Computed values

clean TiN(100), tetrakis(dimethylamido)hafnium adsorbed on a full inhibitor layer of pyridine (bound by pyridine → C5H4N* + ½ H2; 4.5 per nm²), less one molecule per cell,, cell footprint 1.78 nm² / rev-vdW-DF2//r2SCAN+rVV10 (remark: not checked against measurements; its electronic state is in doubt) / molecular E$_{ads}$, negative for exothermic adsorption -0.59 eV
α-GaN, V$_{Ga}$–Sc$_{Ga}$ complex, spin magnetic moments of 2 and 3 μB in charge states +1 and 0, respectively / DD-r2SCAN (remark: may be a broken-symmetry spin state; the spin is unsure; the pair isn't bound at some charges; such barriers missed their lab check, and real ones can be far lower) / height of the crossing point above the initial-state minimum in the configuration coordinate diagram, hole capture at q = 0 0.05 eV / Marcus-theory energy barrier to hole capture, initial charge 0 0.07 eV
parallel bilayer of SnS2 on H-MoTe2 in AbA AbC stacking, stacking notation starts at the bottom, capitals mark anions, common in-plane lattice imposed on the layers / rev-vdW-DF2 (remark: not checked against measurements; rough, as the gap is nearly or fully closed) / potential step (top vacuum minus bottom vacuum) -214.8 mV
RuCpEt(CO)2 adsorbed on bare Ru(0001), intact molecule, surface coverage 0.99 nm^-2 / vdW-DF2 (remark: at best metastable, as a reacted form is lower in r2SCAN+rVV10) / shortest bond from adsorbate C to surface Ru 2.03 Å
tetragonal C1 N1 Ti2 (I4$_1$/amd), H$_{i}$ diffusion / PBEsol on rescaled r2SCAN geometries (remark: not checked against measurements) / migration barrier for 3D diffusion without ZPE correction 0.42 eV / activation energy for three-dimensional migration including r2SCAN zero-point energy 0.35 eV
gas-phase dissociative ionization e⁻ + Cu(acac) → Cu + acac⁺ (rearranged) + 2 e⁻, acac: acetylacetonato / B2GP-PLYP-D3(BJ)//ωB97X-D3(BJ) (remark: not checked against measurements) / thermodynamic threshold energy at 0 K 11.84 eV
SnO$_2$ (P42/mnm) doped on the O site at an atomic ratio H/(H+O) of 2.08% (1.1×10²¹ cm⁻³), periodic dopants in the neutral charge state, lattice vectors of the r2SCAN-relaxed undoped host, spin-orbit effects omitted / r2SCAN (remark: not checked against measurements) / VBM shift upon doping, with host-core alignment -0.052 eV / remaining spectral weight at the top of the valence band 95 % / VBM weight on H 0.0 % / doping-induced conduction band edge shift (aligned at the host cores) 0.219 eV / Bloch spectral weight of the CB edge 93 % / projection of the CBM state onto H 2.3 %
gas-phase reaction Al(N(CH3)2)2(MeCp) → Al(cyclo[C(CH2)CHCHCHCH])(N(CH3)2) + HN(CH3)2 / ωB97M-V//PBE0-D3(BJ) (remark: not checked against measurements) / ΔH_298K of reaction 231.4 kJ/mol
β-Si$_3$N$_4$(0001) surface terminated with 6.0 OH nm⁻² and 6.0 NH nm⁻², reaction O-H* + HfCp(NMe2)3 → O-Hf(NMe2)3* + CpH (HfCp(NMe2)3 = (cyclopentadienyl)tris(dimethylamido)hafnium), cell footprint 1.50 nm² / optB88-vdW//r2SCAN+rVV10 (remark: r2SCAN+rVV10 missed its lab check on barriers; an approximate top, which may be no true saddle; the slab has a lower form) / surface reaction barrier starting from the adsorbed state 1.03 eV / TS energy relative to separated reactants 0.14 eV
Ge-I, Cu$_{Ge}$, spin magnetic moments of 1 and 2 μB in charge states 0 and -1, respectively / r2SCAN (remark: the spin is unsure; depends on the cell's size; the carrier changes its orbital on the way; from an extrapolated curve; such barriers missed their lab check, and real ones can be far lower) / ΔE$_b$ for electron capture, q = 0 (classical, from potential energy curves along the configuration coordinate) 0.70 eV
tetragonal P1 Ta1 (I4$_1$md), freestanding 0.5 nm thick membrane with (100) surface orientation, made, number of atomic layers N = 3 / RPBE on rescaled r2SCAN geometries (remark: not checked against measurements) / energy ΔE above the bulk crystalline phase (T = 0 K) 1.024 eV per atom / excess energy normalized by the nominal surface area at 0 K 2.56 J/m^2
α-cristobalite SiO2(101) with 4.9 F per nm², etch step (*O)2SiF2 + CH3F(g) → (*O)SiF3 + *OCH3 (CH3F breaking the Si-O back bond; once the site has reacted with 1 HF), 1.63 nm² cell / transition-state theory on HSE06-D3(BJ)//r2SCAN+rVV10 with a ωB97M-V cluster correction (remark: r2SCAN+rVV10 missed its lab check on barriers) / common logarithm of the rate in s⁻¹ per empty site for crossing the barrier from the gas at 1 Torr and 25 °C -40.6 / common logarithm of the rate in s⁻¹ per empty site for crossing the barrier from the gas at 1 Torr and 250 °C -22.4 / common logarithm of the rate in s⁻¹ per empty site for crossing the barrier from the gas at 1 Torr and 600 °C -12.5 / log10(k/s⁻¹) for barrier crossing from the adsorbed state at 25 °C -34.6 / log10(k/s⁻¹) for barrier crossing from the adsorbed state at 250 °C -15.1